Computed values

With r2SCAN meta-GGA, we obtain for TiRhCu<sub>2</sub> (I4/mmm) an average DOS within approximately ±0.4 eV of the Fermi level of 0.396 states/eV per atom.
Calculations on an antimony substitutional on tin in SrCaPd<sub>4</sub>Sn<sub>2</sub> (P-6m2) (1-in-8 replacement) with SevenNet-l3i5 (machine-learned potential) yield a ΔE<sub>sub</sub> of -0.2 eV.
With PBEsol+DMFT, we obtain for a nickel substitutional on platinum in PtN<sub>2</sub>O<sub>2</sub> (R-3m) (1-in-7 replacement) a largest screened d-shell local moment in the paramagnetic phase of 0.632 μB and a max. instantaneous d moment of 1.304 μB.
With DFT-LDA, we obtain for a (110)-oriented surface of LaTl<sub>5</sub>Te<sub>4</sub> (C2/m) (slab thickness = 8.9 Å) a conduction band minimum below the vacuum level of 3.6 eV.
Calculations on Y<sub>5</sub>PdCu<sub>4</sub> (P4/mmm) with r2SCAN+D3(BJ) yield a ΔH<sub>f</sub> of -0.4 eV per atom.
Calculations on a (11-20)-oriented surface of SrSiV<sub>2</sub>O<sub>8</sub> (P-3) (slab thickness = 7.9 Å) with optB86b-vdW yield an E<sub>vac</sub> − E<sub>F</sub> of 5.9 eV.
With r2SCAN meta-GGA, we obtain for the (101) surface of BaAlSiF (P4/nmm) (11.5 Å film) an average distance from each atom to its closest neighbor of 2.551 Å, a z<sub>max</sub> − z<sub>min</sub> of the slab's atomic positions of 10.57 Å and a shortest interatomic distance of 2.438 Å.
Calculations on a phosphorus substitutional on tellurium in NiAs-type PdTe (1-in-16 replacement) with WC yield an average DOS within approximately ±0.4 eV of the Fermi level of 0.507 states/eV per atom.
With r2SCAN meta-GGA, we obtain for a (110)-oriented surface of ScFeIrRh (F-43m) (slab thickness = 4.4 Å) (remark: doubtful) a surface energy γ of 1.7 J m-2.
Calculations on a (11-20)-oriented surface of Sr<sub>2</sub>TeBr<sub>2</sub> (P-3m1) (slab thickness = 4.7 Å) with HSE06 hybrid DFT yield a surface energy γ of 0.3 J m-2.
With HSE06 hybrid DFT, we obtain for LaPd4Sn2 (P42/mnm) (remark: doubtful: it includes the strain energy of another functional's geometry) a ΔH<sub>f</sub> of -0.8 eV per atom.
Calculations on a (100)-oriented surface of NiSn<sub>4</sub> (P4/nbm) (slab thickness = 6.3 Å) with r2SCAN meta-GGA yield an E<sub>vac</sub> − E<sub>F</sub> of 4.5 eV.
With PBEsol+D3, we obtain for a neutral phosphorus-site vacancy (site 1 of 5) in Ga<sub>4</sub>BP<sub>5</sub> (R3m) (40-atom supercell) (remark: doubtful: the moment doesn't fit the electron count, so bands are partly filled on this k-mesh) a net μ<sub>spin</sub> per cell of 0.778 μB and a largest on-site spin moment of 0.174 μB.
Calculations on a (100)-oriented surface of AuAg<sub>2</sub> (Immm) (slab thickness = 5.7 Å) with MS0 (remark: doubtful: it includes the strain energy of another functional's geometry) yield a surface energy γ of 1.1 J m-2.
With r2SCAN meta-GGA, we obtain for a neutral molybdenum-site vacancy in TaW<sub>2</sub>Mo (Fm-3m) (32-atom supercell) an average DOS within approximately ±0.4 eV of the Fermi level of 0.564 states/eV per atom.
Calculations on a (100)-oriented surface of LaTaGe (P4/nmm) (slab thickness = 6.1 Å) with HSE06 hybrid DFT yield a calculated band gap E<sub>g</sub> of 0.0 eV.